Simulation summary

CeBr2 (R3m, #160) was studied in r2SCAN+rVV10, where its computed smallest direct band-gap energy Eg,dir equals 0.50 eV. Within r2SCAN+U+rVV10, Tl5MnBr8 (C2, #5) is found to have a dNN(Mn–Br) of 2.58 Å and a dNN(Tl–Br) of 2.69 Å. CaAu4InGa2 (R-3m) was studied in r²SCAN, where its real relative permittivity (n² − k²) at 633 nm equals -18 and its imaginary part of the relative permittivity at 633 nm equals 22. YRuB2 (Pnma, #62) was studied in r²SCAN, where its bulk elastic modulus equals 191 GPa. Within r2SCAN+rVV10 shifted to the HSE06 gap, C19H15FeNO3 (P-1) is found to have a long-wavelength index of refraction of 1.87, a high-frequency dielectric constant of 3.50, a real refractive index (589 nm) of 1.95, a birefringence Δn at long wavelengths of 0.302, a birefringence at 589 nm of 0.375 and an E_onset (direct absorption, α = 1/μm) of 2.72 eV. Y12Co6Al (Im-3) was studied in r²SCAN, where its mean Y Bader volume equals 20.1 Å³, its mean Co Bader volume equals 26.2 Å³ and its mean Al Bader volume equals 45.6 Å³. Within r²SCAN, Zr3Tc2Al (P4/mmm) is found to have an average QTAIM charge of Zr of 1.27 e, an average QTAIM charge of Tc of -1.51 e and an average QTAIM charge of Al of -0.81 e. Within r2SCAN+rVV10, C10H12N2O6S2 (P21/c) is found to have an E_form of -0.42 eV atom⁻¹. Ta2RhAu (P4mm, #99) was studied in r²SCAN, where its D(EF) equals 0.52 per eV per atom. LaRu2Zn2B (P4/mmm, #123) was studied in r²SCAN, where its elastic shear modulus equals 72.7 GPa, its Young's modulus (Y) equals 185 GPa, its Poisson's ratio equals 0.27, its density equals 8.17 g/cm^3, its K equals 133 GPa and its elastic anisotropy index Aᵁ equals 0.42. Within r²SCAN, Rh2Sn (Pnma, #62) is found to have a real relative permittivity (n² − k²) at 633 nm of -7.0 and an imaginary part of the relative permittivity at 633 nm of 21. BaNi2F6 (P-31m, #162) was studied in r2SCAN+U, where its linear pressure coefficient of Eg equals 1.2 meV/GPa, its computed slope of Eg versus the natural logarithm of volume equals -0.09 eV, its computed volume deformation potential of the minimum direct band gap equals -0.33 eV, its logarithmic volume derivative of the magnetic moment equals -0.01 and its K equals 71.6 GPa. Within r²SCAN, Rb3InSi5O12(OH)2 (Cc, #9) is found to have a C46 of -7.9 GPa. Within r²SCAN, RhPdSb4 (P21/c, #14) is found to have an interband imaginary permittivity ε″ at 0.5 eV of 52, an interband imaginary permittivity ε″ at 0.75 eV of 23, an interband imaginary permittivity ε″ at 1 eV of 18, an interband imaginary permittivity ε″ at 1.25 eV of 27, an interband imaginary permittivity ε″ at 1.5 eV of 31 and an interband imaginary permittivity ε″ at 2 eV of 33. Cu3Si (Imm2, #44) was studied in r²SCAN, where its mean Cu Bader volume equals 11.2 Å³ and its mean Si Bader volume equals 13.1 Å³. Within r²SCAN, LaGa2Al (Ama2, #40) is found to have an Al NQCC (absolute value) of 0.700 MHz and a maximum aluminum nuclear quadrupole resonance (NQR) frequency of 0.189 MHz. Within r²SCAN, Ir3Pd (I4/mmm, #139) is found to have an average QTAIM charge of Ir of -0.02 e and an average QTAIM charge of Pd of 0.07 e. Within r²SCAN, HoNi2P2 (I4/mmm, #139) is found to have a lightness (L*) of 72, a colour parameter a* of 2, a CIE 1976 b* coordinate of 0.00 and a C* value in CIELAB color space of 2. Within r²SCAN, Ba3Cu6Ga5 (Immm, #71) is found to have a mean Ba Bader volume of 26.6 Å³, a mean Cu Bader volume of 16.2 Å³ and a mean Ga Bader volume of 22.2 Å³. Within r²SCAN, YbBe13 (Fm-3c, #226) is found to have an elastic shear modulus of 129 GPa, a Young's modulus (Y) of 276 GPa, a Poisson's ratio of 0.07, a density of 3.68 g/cm^3, a K of 107 GPa and an elastic anisotropy index Aᵁ of 0.08. In experiments on it, the density is 3.651 g/cm³ (X-ray density). Sr3Fe2MoO9 (C2/m, #12) was studied in r2SCAN+U, where its computed smallest direct band-gap energy Eg,dir equals 1.53 eV. Within r²SCAN, LaIrZn2 (R3m) is found to have an interband imaginary permittivity ε″ at 3 eV of 12 and an interband imaginary permittivity ε″ at 5 eV of 6.2. Within r²SCAN, CaGaAl (P63mc, #186) is found to have an E_form of -0.48 eV atom⁻¹. Within r2SCAN shifted to the HSE06 gap + SOC, BaLaBi2S6 (P21/c) is found to have a real part of the refractive index for E ∥ b at 589 nm of 3.29, a refractive index at 589 nm normal to the ab plane of 3.71 and a na(589 nm) of 3.96.